First-principles data

amorphous 1:3:2 indium-gallium-zinc oxide, O atom (bonded to 2 In, 1 Ga and 1 Zn at 1.94 to 2.25 Å), defect-free quenched configuration #1 by HSE06 on r2SCAN geometries (remark: such values missed their lab check; a learned potential made the glass) → ¹⁷O quadrupole coupling C_Q (eQV_zz/h) 2.52 MHz